Calculated properties

PtSi64 (R-3m) / HSE06 with spin-orbit coupling / computed VBM–CBM gap 0.8 eV